infinite-layer SrCuO2, point defect Te_Cu, 1 in 8 by PET-OMat-S (machine-learned potential) -> substitution energy 0.04 eV
rocksalt InTe, point defect Ge_In, 1 in 16 by PBEsol -> substitution energy 0.49 eV
Ag7Al3 [Pm], Au substituting for Ag (site 3 of 7), 1 in 28 by HSE06 (remark: doubtful: it includes the strain energy of another functional's geometry) -> substitution energy -0.31 eV
palmierite-type Sr3V2O8, point defect Pb_Sr (10-fold site), 1 in 6 by LDA (remark: doubtful: it includes the strain energy of another functional's geometry) -> substitution energy 4.76 eV
Zr3ZnIn2 [P4/mmm], Pb substituting for In, 1 in 18 by PBEsol -> substitution energy 0.45 eV
MgPd3In3 [R-3m], Pb substituting for In, 1 in 12 by PET-OMat-S (machine-learned potential) -> substitution energy 0.78 eV
CsCl-type TiRu, point defect Er_Ti, 1 in 16 by SOGGA (remark: doubtful: it includes the strain energy of another functional's geometry) -> substitution energy 1.75 eV
scrutinyite (PbO2), point defect Se_Pb, 1 in 8 by PBEsol -> substitution energy 1.09 eV
Si2CGe [#25], point defect B_Si (site 6 of 6), 1 in 24 by PBEsol -> substitution energy -0.81 eV
3R-AgInO2, point defect Te_In, 1 in 7 by r2SCAN (remark: doubtful) -> substitution energy 4.03 eV
Si3CGe2 [#20], point defect Sn_C, 1 in 4 by HSE06 -> substitution energy 1.42 eV
Tl2Pd3Se4 [#69], point defect In_Tl, 1 in 8 by r2SCAN -> substitution energy 0.43 eV
RaFAt [P4/nmm], Cl substituting for F, 1 in 8 by r2SCAN -> substitution energy 2.42 eV
LiBa3Ta2O9 [#164], point defect Zr_Ta, 1 in 6 by HSE06 (remark: doubtful: the cell isn't fully relaxed) -> substitution energy 2.56 eV
Mg8LaZn4 [#12], point defect Al_Mg (12-fold site), 1 in 16 by r²SCAN+SOC (remark: doubtful: it includes the strain energy of another functional's geometry) -> substitution energy -0.16 eV
MgSc5 [#187], point defect Lu_Sc (site 1 of 3), 1 in 20 by r²SCAN+rVV10 (remark: doubtful: it includes the strain energy of another functional's geometry) -> substitution energy 0.07 eV
Pt4GaSn [#123], point defect Cd_Ga, 1 in 4 by r2SCAN -> substitution energy 1.98 eV
Co2FeAl [Fm-3m], Ru substituting for Fe, 1 in 8 by HSE06 (remark: doubtful: it includes the strain energy of another functional's geometry) -> substitution energy 0.12 eV
K3ZnF6 [I4/m], Ba substituting for K (8-fold site), 1 in 9 by r²SCAN+D3(BJ)-ATM+SOC -> substitution energy -6.13 eV
LuSbI6 [#5], point defect Se_I (site 3 of 3), 1 in 24 by r²SCAN+D3(BJ)-ATM -> substitution energy 1.73 eV
CuAuO2 [#98], point defect Cd_Au, 1 in 8 by PBEsol -> substitution energy -1.76 eV
Mo3Al8 [#12], point defect Sb_Mo (11-fold site), 1 in 9 by r²SCAN+SOC -> substitution energy 3.62 eV
Cd2GeAs4 [Pnma], Sb substituting for Ge, 1 in 4 by SevenNet-l3i5 (machine-learned potential) -> substitution energy 0.49 eV
LiNbO3-type MgTiO3 [R3c], Ge substituting for Mg, 1 in 8 by r²SCAN+D3(BJ)-ATM -> substitution energy 5.37 eV
CoTeS, point defect B_S in a sheet, 1 in 12 by PBEsol -> substitution energy 2.25 eV
scheelite-type CaMoO4, point defect Pb_Mo, 1 in 8 by HSE06 (remark: doubtful: it includes the strain energy of another functional's geometry) -> substitution energy 10.52 eV
D022 TaAl3, point defect Nb_Ta, 1 in 9 by PBEsol -> substitution energy -0.45 eV
Ca3Cu2Mn2As4 [#164], point defect Zn_As (3-fold site), 1 in 12 by PBEsol -> substitution energy 2.76 eV
AuAg7 [#225], point defect Pt_Ag (next to 12 Ag), 1 in 28 by r²SCAN+SOC -> substitution energy 0.00 eV
FeNi4 [R-3m], Au substituting for Ni (next to 3 Fe and 9 Ni), 1 in 28 by r2SCAN -> substitution energy 0.66 eV
MgZn3Si2O8 [#44], point defect Au_Mg, 1 in 4 by r2SCAN -> substitution energy 7.81 eV
Cr3GaN [#166], point defect Hg_Ga, 1 in 7 by SevenNet-l3i5 (machine-learned potential) -> substitution energy 1.23 eV